DFT results

optB86b-vdW run on a 5-layer stack of WS2 in AbA BcB CbC BaB AbA stacking, sites lettered from the bottom, anions in capitals (remark: not checked against measurements) finished: interlayer gap d between layers 1 and 2 from the bottom, measured between facing atomic planes = 3.067 Å, interlayer gap d between layers 2 and 3 from the bottom, measured between facing atomic planes = 3.074 Å, interlayer gap d between layers 3 and 4 from the bottom, measured between facing atomic planes = 3.066 Å, interlayer gap d between layers 4 and 5 from the bottom, measured between facing atomic planes = 3.075 Å
optB86b-vdW run on stack of MoSe2, WSe2 and WSe2 (bottom to top) in AbA BcB CbC stacking, anion positions in capital letters, lowest plane first, strained to remove the lattice mismatch (remark: not checked against measurements) finished: interlayer gap d between layers 1 and 2 from the bottom, measured between facing atomic planes = 3.185 Å, interlayer gap d between layers 2 and 3 from the bottom, measured between facing atomic planes = 3.187 Å
r2SCAN+rVV10 run on a 4-layer stack of MoS2 in AbA BaB AcA CaC stacking, sites lettered from the bottom, anions in capitals finished: interlayer gap d between layers 1 and 2 from the bottom, measured between facing atomic planes = 3.117 Å, interlayer gap d between layers 2 and 3 from the bottom, measured between facing atomic planes = 3.090 Å, interlayer gap d between layers 3 and 4 from the bottom, measured between facing atomic planes = 3.116 Å
DFT-LDA run on 4-layer WSe2 slab with stacking order AbA-CaC-AbA-BcB, stacking listed bottom to top, anions in uppercase (remark: not checked against measurements) finished: interlayer gap d between layers 1 and 2 from the bottom, measured between facing atomic planes = 3.082 Å, interlayer gap d between layers 2 and 3 from the bottom, measured between facing atomic planes = 3.087 Å, interlayer gap d between layers 3 and 4 from the bottom, measured between facing atomic planes = 3.080 Å
r2SCAN+rVV10 run on stack of α-In2Se3-type In2S3 (fourfold side up), α-In2Se3-type In2S3 (fourfold side up) and α-In2Se3-type In2S3 (fourfold side down) (bottom to top) in AcBbA BaCcB CaAbC stacking, stacking listed bottom to top, anions in uppercase (remark: not checked against measurements; rough, as the gap is nearly or fully closed) finished: interlayer gap d between layers 1 and 2 from the bottom, measured between facing atomic planes = 3.030 Å, interlayer gap d between layers 2 and 3 from the bottom, measured between facing atomic planes = 3.023 Å
rev-vdW-DF2 run on 5-layer stack of BN in Ab Ca Bc Cb Bc stacking, stacking listed bottom to top, anions in uppercase (remark: not checked against measurements) finished: interlayer gap d between layers 1 and 2 from the bottom, measured between facing atomic planes = 3.271 Å, interlayer gap d between layers 2 and 3 from the bottom, measured between facing atomic planes = 3.258 Å, interlayer gap d between layers 3 and 4 from the bottom, measured between facing atomic planes = 3.271 Å, interlayer gap d between layers 4 and 5 from the bottom, measured between facing atomic planes = 3.284 Å
optB86b-vdW run on MoSe2 (4 layers, AbA BcB CaC BcB from bottom to top), stacking listed bottom to top, anions in uppercase (remark: not checked against measurements) finished: interlayer gap d between layers 1 and 2 from the bottom, measured between facing atomic planes = 3.167 Å, interlayer gap d between layers 2 and 3 from the bottom, measured between facing atomic planes = 3.168 Å, interlayer gap d between layers 3 and 4 from the bottom, measured between facing atomic planes = 3.167 Å
DFT-LDA run on 5-layer stack of GaSe in AbbA CaaC AbbA CaaC AbbA stacking, stacking listed bottom to top, anions in uppercase (remark: not checked against measurements) finished: interlayer gap d between layers 1 and 2 from the bottom, measured between facing atomic planes = 3.096 Å, interlayer gap d between layers 2 and 3 from the bottom, measured between facing atomic planes = 3.094 Å, interlayer gap d between layers 3 and 4 from the bottom, measured between facing atomic planes = 3.094 Å, interlayer gap d between layers 4 and 5 from the bottom, measured between facing atomic planes = 3.096 Å
DFT-LDA run on a 5-layer stack of H-MoTe2 in AbA BcB CaC AbA BcB stacking, sites lettered from the bottom, anions in capitals (remark: not checked against measurements) finished: interlayer gap d between layers 1 and 2 from the bottom, measured between facing atomic planes = 3.330 Å, interlayer gap d between layers 2 and 3 from the bottom, measured between facing atomic planes = 3.339 Å, interlayer gap d between layers 3 and 4 from the bottom, measured between facing atomic planes = 3.339 Å, interlayer gap d between layers 4 and 5 from the bottom, measured between facing atomic planes = 3.331 Å
r2SCAN+rVV10 run on 4-layer stack of InSe in AbbA BccB AbbA BccB stacking, stacking listed bottom to top, anions in uppercase finished: interlayer gap d between layers 1 and 2 from the bottom, measured between facing atomic planes = 3.125 Å, interlayer gap d between layers 2 and 3 from the bottom, measured between facing atomic planes = 3.120 Å, interlayer gap d between layers 3 and 4 from the bottom, measured between facing atomic planes = 3.126 Å
optB86b-vdW run on 3-layer stack of GaS in AbbA BccB AbbA stacking, stacking listed bottom to top, anions in uppercase (remark: not checked against measurements) finished: interlayer gap d between layers 1 and 2 from the bottom, measured between facing atomic planes = 3.126 Å, interlayer gap d between layers 2 and 3 from the bottom, measured between facing atomic planes = 3.126 Å
r2SCAN+rVV10 run on stack of α-In2Se3-type Ga2Se3 (fourfold side down), α-In2Se3-type Ga2Se3 (fourfold side up) and α-In2Se3-type Ga2Se3 (fourfold side down) (bottom to top) in AbBcA BaCcB CaAbC stacking, stacking listed bottom to top, anions in uppercase (remark: not checked against measurements) finished: interlayer gap d between layers 1 and 2 from the bottom, measured between facing atomic planes = 3.213 Å, interlayer gap d between layers 2 and 3 from the bottom, measured between facing atomic planes = 3.289 Å
rev-vdW-DF2 run on single WS2 layer in the AcA position atop an AbA CaC-stacked MoS2 homobilayer, anion positions in capital letters, lowest plane first, strained to remove the lattice mismatch (remark: not checked against measurements) finished: interlayer gap d between layers 1 and 2 from the bottom, measured between facing atomic planes = 3.018 Å, interlayer gap d between layers 2 and 3 from the bottom, measured between facing atomic planes = 3.051 Å
DFT-LDA run on 3-layer stack of WSi2N4 in AbBcBbA CaAbAaC AcCbCcA stacking, stacking listed bottom to top, anions in uppercase (remark: not checked against measurements) finished: interlayer gap d between layers 1 and 2 from the bottom, measured between facing atomic planes = 3.001 Å, interlayer gap d between layers 2 and 3 from the bottom, measured between facing atomic planes = 2.851 Å